Computed values

[r²SCAN] Ni4B3 in C2/c, interstitial Si (remark: with one B atom pushed out of its site): partial atomic volume of a single added Si atom = 15.6 Å3
[r²SCAN] Gd2Si2O7 in P21/c, interstitial Si: partial atomic volume of a single added Si atom = 29.7 Å3, change in the cell's net magnetic moment due to a single silicon interstitial = 0.00 μ_B
[r²SCAN] IrHf3 in I-42m, point defect Si_i: partial atomic volume of a single added Si atom = 22.2 Å3, change in the cell's net magnetic moment due to a single silicon interstitial = -1.7 μ_B
[r²SCAN] Ni6NdGe4 in P-6m2, point defect Si_i (remark: 4f moments left out): partial atomic volume of a single added Si atom = 19.4 Å3, change in the cell's net magnetic moment due to a single silicon interstitial = 0.00 μ_B
[r²SCAN] YB4 (yttrium tetraboride) in P4/mbm, point defect Si_i (remark: with one B atom pushed out of its site): partial atomic volume of a single added Si atom = 15.4 Å3
[r²SCAN] Gd4CaO7 in P-1, point defect Si_i: partial atomic volume of a single added Si atom = 21.3 Å3, change in the cell's net magnetic moment due to a single silicon interstitial = 0.00 μ_B
[r²SCAN] RhSr2O3 in Immm, point defect Si_i: partial atomic volume of a single added Si atom = 25.5 Å3, change in the cell's net magnetic moment due to a single silicon interstitial = 2.67 μ_B
[r²SCAN] MnNi4 in I4/m, interstitial Si: partial atomic volume of a single added Si atom = 18.4 Å3, change in the cell's net magnetic moment due to a single silicon interstitial = -1.11 μ_B
[r²SCAN] GaNiLa2 in P21/m, point defect Si_i (remark: with one Ni atom pushed out of its site): partial atomic volume of a single added Si atom = 19.8 Å3